Simulation summary

GaSe(0001) (P$\bar{6}$m2)/Bi$_{2}$O$_{2}$Se(112) (I4/mmm), lattice match 2 by r2SCAN+rVV10 with HSE06 band edges → valence offset (film less substrate) -0.251 eV, conduction offset (film less substrate) 0.581 eV
LiBr(100) (Fm$\bar{3}$m)/Ba$_{2}$NF(10$\bar{1}$4) (R$\bar{3}$m) by r2SCAN+rVV10 with HSE06 band edges → valence offset (film less substrate) -2.38 eV, conduction offset (film less substrate) 1.92 eV
MgAl$_{2}$O$_{4}$(100) (Fd$\bar{3}$m)/Bi$_{2}$Al$_{4}$O$_{9}$(001) (Pbam), lattice match 3 by r2SCAN+rVV10 with HSE06 band edges → valence offset (film less substrate) -1.23 eV, conduction offset (film less substrate) 2.18 eV
GaAs(111)B (F$\bar{4}$3m)/Th$_{3}$N$_{4}$(0001) (R$\bar{3}$m) by r2SCAN+rVV10 with HSE06 band edges → valence offset (film less substrate) 0.786 eV, conduction offset (film less substrate) -0.143 eV
GaSe(0001) (P6$_{3}$/mmc)/InGaSb$_{2}$(112) (P$\bar{4}$m2) [zincblende (110)] by r2SCAN+rVV10 with HSE06 band edges → valence offset (film less substrate) -0.879 eV, conduction offset (film less substrate) 0.802 eV
P42/mnm SnO2(100) on Pm-3m KZnF3(110) by r2SCAN+rVV10 with HSE06 band edges → valence offset (film less substrate) 1.26 eV, conduction offset (film less substrate) -2.27 eV
MoSe$_{2}$(0001) (P6$_{3}$/mmc)/La$_{2}$O$_{3}$(0001) (P$\bar{3}$m1) by r2SCAN+rVV10 with HSE06 band edges → valence offset (film less substrate) 0.905 eV, conduction offset (film less substrate) -2.97 eV
CaO$_{2}$H$_{2}$(0001) (P$\bar{3}$m1)/GaS(0001) (P6$_{3}$/mmc) by r2SCAN+rVV10 with HSE06 band edges → valence offset (film less substrate) -0.0333 eV, conduction offset (film less substrate) 3.83 eV
SrSnO$_{3}$(101) (Pnma)/Ge(100) (Fd$\bar{3}$m), lattice match 3 by r2SCAN+rVV10 with HSE06 band edges → valence offset (film less substrate) -3.00 eV, conduction offset (film less substrate) -0.101 eV
LiF(100) (Fm$\bar{3}$m)/CaCrO$_{4}$(101) (I4$_{1}$/amd) by r2SCAN+rVV10 with HSE06 band edges → valence offset (film less substrate) -2.49 eV, conduction offset (film less substrate) 5.79 eV
R-3c AlF3(10-14) on P41212 SiO2(100), fit 2 by r2SCAN+rVV10 with HSE06 band edges → valence offset (film less substrate) -2.99 eV, conduction offset (film less substrate) 0.203 eV
NaF(100) [Fm-3m]/Rb2PtCl6(100) [Fm-3m] heterointerface, coincidence cell 2 by r2SCAN+rVV10 with HSE06 band edges → valence offset (film less substrate) -2.27 eV, conduction offset (film less substrate) 3.55 eV